{"compound": "NH₂ + O → NH + OH reaction with all species adsorbed on W(110)", "method": "optB88-vdW//rev-vdW-DF2", "remark": "the same calculation in rev-vdW-DF2 missed its lab check", "activation barrier from reactants adsorbed at infinite separation [eV]": 1.19}
{"compound": "cyclo[C(O)CCHCHCHCHCHCH]* + O* → cyclo[C(O)CCCHCHCHCHCH]* + OH* on Cu(111)", "method": "rev-vdW-DF2", "remark": "this method missed its lab check", "activation barrier from reactants adsorbed at infinite separation [eV]": 1.25}
{"compound": "the reaction H2O* + Cl* → HCl* + OH* on Si-terminated NiSi2(111)", "method": "r2SCAN+rVV10//rev-vdW-DF2", "remark": "the same calculation in rev-vdW-DF2 missed its lab check; a lower minimum lies just before the saddle; the top lies below the separated reactants or products", "activation barrier from reactants adsorbed at infinite separation [eV]": 0.22}
{"compound": "reaction Ti(CH3)2Cp2* + H* → Ti(CH3)Cp2* + CH4* on Si-terminated C54-TiSi2(111)", "method": "optB88-vdW//rev-vdW-DF2", "remark": "the same calculation in rev-vdW-DF2 missed its lab check", "activation barrier from reactants adsorbed at infinite separation [eV]": 1.04}
{"compound": "HCOOH + F → HCOO + HF reaction with all species adsorbed on Mo(111)", "method": "rev-vdW-DF2", "remark": "this method missed its lab check", "activation barrier from reactants adsorbed at infinite separation [eV]": 0.48}
{"compound": "reaction dmap* + NH3* → Hdmap* + NH2* on Ni(111)", "system": "Hdmap: 1-dimethylamino-2-propanol, dmap: 1-dimethylamino-2-propoxide", "method": "RPBE//rev-vdW-DF2", "activation barrier from reactants adsorbed at infinite separation [eV]": 1.18}
{"compound": "reaction of adsorbed Al(CH₃)₃Cl with adsorbed Rh(PF₃)₂ to form adsorbed Rh(CH₃)(PF₃)₂ and Al(CH₃)₂Cl on Rh(211)", "method": "r2SCAN+rVV10//rev-vdW-DF2", "remark": "the same calculation in rev-vdW-DF2 missed its lab check; a pose with a barely broken bond is lower; only an estimate, as no saddle converged; the slab's lower magnetic state isn't used", "activation barrier from reactants adsorbed at infinite separation [eV]": 0.82}
{"compound": "Langmuir–Hinshelwood step SiCl* + H* → HCl* + Si* on Si-terminated tetragonal MoSi₂(112)", "method": "optB88-vdW//rev-vdW-DF2", "remark": "the same calculation in rev-vdW-DF2 missed its lab check; the surface itself rearranges", "activation barrier from reactants adsorbed at infinite separation [eV]": 1.54}
{"compound": "reaction Ir(chd)* + O* → Ir(cyclo[CH2CHCHCHCHCH])* + OH* on Ir(111)", "system": "chd: 1,3-cyclohexadiene", "method": "r2SCAN+rVV10//rev-vdW-DF2", "remark": "the same calculation in rev-vdW-DF2 missed its lab check", "activation barrier from reactants adsorbed at infinite separation [eV]": 1.22}
{"compound": "the reaction H2O* + O* → 2 OH* on N-terminated ε-TaN(10-11)", "method": "RPBE//rev-vdW-DF2", "activation barrier from reactants adsorbed at infinite separation [eV]": 0.49}
{"compound": "the reaction TiI4* + AlH2* → AlH2I* + TiI3* on Al-terminated Al3Ti(110)", "method": "rev-vdW-DF2", "remark": "this method missed its lab check", "activation barrier from reactants adsorbed at infinite separation [eV]": 0.24}
{"compound": "the reaction CH3C(O)O* + O* → CH2C(O)O* + OH* on Ru(0001)", "method": "r2SCAN+rVV10//rev-vdW-DF2", "remark": "the same calculation in rev-vdW-DF2 missed its lab check; the barrier may be too low, as DFT didn't follow the whole path", "activation barrier from reactants adsorbed at infinite separation [eV]": 2.03}
{"compound": "surface reaction Al(CH₃)₃* + RhCl(CO)₂* ⟶ Al(CH₃)₃Cl* + Rh(CO)₂* on the Al/Rh-terminated RhAl(110) slab", "method": "optB88-vdW//rev-vdW-DF2", "remark": "the same calculation in rev-vdW-DF2 missed its lab check", "activation barrier from reactants adsorbed at infinite separation [eV]": 0.25}
{"compound": "conversion of adsorbed NH₂ and adsorbed oxygen into adsorbed NH and adsorbed OH on N/Ti-terminated TiN(100)", "method": "rev-vdW-DF2", "remark": "this method missed its lab check; the top lies below the separated reactants or products", "activation barrier from reactants adsorbed at infinite separation [eV]": 0.63}
{"compound": "the reaction TiHF3* + H* → TiF3* + H2* on Al-terminated γ-TiAl(110)", "method": "r2SCAN+rVV10//rev-vdW-DF2", "remark": "the same calculation in rev-vdW-DF2 missed its lab check; the saddle is only one stage's, and another may be higher; DFT didn't follow the whole path; the slab's lower magnetic state isn't used", "activation barrier from reactants adsorbed at infinite separation [eV]": 1.41}
{"compound": "reaction Ni(Cp)* + H* → Ni* + CpH* on Al/Ni-terminated NiAl(110)", "method": "RPBE//rev-vdW-DF2", "remark": "the saddle is only one stage's, and another may be higher; DFT didn't follow the whole path", "activation barrier from reactants adsorbed at infinite separation [eV]": 2.83}
{"compound": "CH₃C(CH)O + O → CH₃C(C)O + OH reaction with all species adsorbed on Co(0001)", "method": "rev-vdW-DF2", "remark": "this method missed its lab check", "activation barrier from reactants adsorbed at infinite separation [eV]": 1.27}
{"compound": "HI(ads) + O(ads) → OH(ads) + I(ads) on Al-terminated Al₃Ta(110)", "method": "RPBE//rev-vdW-DF2", "remark": "the path may rise further; only an estimate, as no saddle converged", "activation barrier from reactants adsorbed at infinite separation [eV]": 0.02}
{"compound": "surface step Ta(CH₃)₃Cl₂* + SiI₃* → Ta(CH₃)₃Cl* + SiClI₃* on the silicon-terminated (10-12) face of TaSi₂", "method": "optB88-vdW//rev-vdW-DF2", "remark": "the same calculation in rev-vdW-DF2 missed its lab check", "activation barrier from reactants adsorbed at infinite separation [eV]": 1.88}
{"compound": "reaction Ni(Cp)* + H* → Ni* + CpH* on Ni-terminated δ-Ni2Si(100) (axes b < a < c)", "method": "optB88-vdW//rev-vdW-DF2", "remark": "the same calculation in rev-vdW-DF2 missed its lab check; the saddle is only one stage's, and another may be higher; DFT didn't follow the whole path", "activation barrier from reactants adsorbed at infinite separation [eV]": 0.69}
{"compound": "adsorbed MoOCl₄ + adsorbed Si → adsorbed MoOCl₃ + adsorbed SiCl on Si-terminated Mo₃Si(110)", "method": "optB88-vdW//rev-vdW-DF2", "remark": "the same calculation in rev-vdW-DF2 missed its lab check", "activation barrier from reactants adsorbed at infinite separation [eV]": 0.67}